First-principles data

La₂PdAu₃Ge₄ (space group P4mm), In_Au defect (5-fold site), 1 in 12 / BEEF-vdW / D(E) averaged from about 0.4 eV below to about 0.4 eV above EF: 0.399 states/eV per atom
Mn2CoFe3 (space group P-3m1) / DFT-PBEsol / ΔEf: 0.1 eV atom⁻¹
V₁₁Cr (space group Cmmm), (010) face, 12.5 Å film / DFT-HSE06 / workfunction: 5.0 eV
Cd3Zn3STe5 (space group P1), neutral Zn-on-Cd antisite (site 1 of 3), 24-atom cell, from the pure elements / DFT-r2SCAN / energy of formation: 0.0 eV
Mg4ScRh5 (space group P4/mmm) / DFT-PBEsol / minimum optical phonon frequency ω_min at the Γ point (imaginary modes negative): 66.52 cm-1
Ti₃Nb₂Al₂C₃ (space group R-3m), neutral Nᵢ defect, 40-atom cell / DFT-r2SCAN / D(E) averaged from about 0.4 eV below to about 0.4 eV above EF: 0.376 states/eV per atom
Ag₂HgSnS₃Te (space group Cm), (010) face, 4.1 Å film / BEEF-vdW / ionization potential: 6.0 eV
Zr2N2S (space group P-3m1), (11-20) surface, 5.4 Å film / DFT-r2SCAN / ionization potential: 4.2 eV
NiCu3Al2 (space group P3m1) / DFT (LDA) / D(E) averaged from about 0.4 eV below to about 0.4 eV above EF: 0.521 states/eV per atom
TiHf2S6 (space group P-31m), sheet, 1 layer / r²SCAN+rVV10 / ΔEf: -1.7 eV atom⁻¹
Ba₂BiSbO₆ (space group C2/m), (010) face, 9.0 Å film / r²SCAN+D4 / ionization potential: 4.9 eV
Ba₂AuSb (space group P4/mmm), Ca_Ba defect, 1 in 16 / DFT-r2SCAN / substitutional energy: 0.4 eV
Hf₃Zr₃GaBi₂ (space group P-62m), neutral V_Zr defect, 27-atom cell / DFT-r2SCAN / average nearest-neighbor outward relaxation at the defect site: -0.035 Å / maximum atomic displacement in the host lattice: 0.113 Å
Rh₃Zn₂Sb (space group P-3m1), (11-20) face, 6.5 Å film / DFT-r2SCAN / workfunction: 4.7 eV
ordered Zr₀.₅Ti₁.₅N (space group Amm2), neutral V_N defect (next to 5 Ti and 1 Zr), 24-atom cell, from the pure elements / r²SCAN+D3(BJ)-ATM+SOC / energy of formation: 4.6 eV
Mg2CdN2 (space group I4/mmm), (110) surface, 4.4 Å film / vdW-DF3-opt1 (remark: doubtful: it includes the strain energy of another functional's geometry) / surface energy: 0.8 J/m^2
MgY₈S₄ (space group C2/m), neutral Cᵢ defect, 26-atom cell / DFT (LDA) / D(E) averaged from about 0.4 eV below to about 0.4 eV above EF: 0.715 states/eV per atom
V₃C (space group Cmcm) / rMS-RPBEl / D(E) averaged from about 0.4 eV below to about 0.4 eV above EF: 0.536 states/eV per atom
B2 IrAl, vanadium dopant on an iridium site, 1 in 16 / MACE-MPA-0 (machine-learned potential) / substitutional energy: 1.6 eV
RbZn₄As₃ (space group P4/mmm), neutral Fᵢ defect, 32-atom cell, from the pure elements / SevenNet-l3i5 (machine-learned potential) / energy of formation: -2.4 eV
MgPtIn (space group I4mm), (100) face, 8.7 Å film / BEEF-vdW (remark: doubtful: it includes the strain energy of another functional's geometry) / surface energy: 1.1 J/m^2
TaV2Ga (space group P4/mmm), Sn substituting for Ga, 25% Sn / PBEsol+DMFT / largest long-lived d-shell local moment in the paramagnetic state: 0.276 μB / largest unscreened (instantaneous) d-shell local moment: 1.931 μB
W2SnS4Se2 (space group Cm), sheet, 2 layers / DFT (LDA) / calculated minimum direct energy gap: 0.486 eV
ordered Ge₀.₉Si₀.₁ (space group I-4), Sn_Si defect, 1 in 4 / r²SCAN+D3(BJ) (remark: doubtful: it includes the strain energy of another functional's geometry) / substitutional energy: 0.2 eV
Ti4GeC2P (space group P-6m2), neutral Ti vacancy (site 2 of 2), 32-atom cell / DFT-PBEsol / D(E) averaged from about 0.4 eV below to about 0.4 eV above EF: 0.448 states/eV per atom
MgZn₂SSe₂ (space group I-4m2), neutral V_S defect, 54-atom cell, from the pure elements / DFT-r2SCAN / energy of formation: 4.2 eV
WMoSSe3 (space group P2/m) / MACE-MPA-0+D3(BJ) (machine-learned potential) / Hill shear modulus: 30.40 GPa / Young's modulus (Voigt–Reuss–Hill average): 75.52 GPa / Hill-averaged Poisson ratio: 0.242
Pt₂Al (space group Pnma), (100) face, 10.8 Å film / DFT-r2SCAN / workfunction: 4.7 eV
VSn₂ (space group P6₄22) / DFT-r2SCAN / net magnetization: 0.3 μB per atom
Ca₂CdI₆ (space group P-31m), neutral Caᵢ defect, 27-atom cell, from the pure elements / r²SCAN+D3(BJ) (remark: doubtful) / energy of formation: -0.4 eV
Ni₃Fe (space group P4/nmm) / DFT-r2SCAN / lattice parameter a: 2.464 Å / c-axis lattice parameter: 14.28 Å / mass density: 8.882 g/cc / average nearest-neighbour interatomic distance: 2.460 Å / minimum atomic pair distance r_min: 2.455 Å
Ga6AlAsSb6 (space group R3m) / GAM / D(E) averaged from about 0.4 eV below to about 0.4 eV above EF: 0.050 states/eV per atom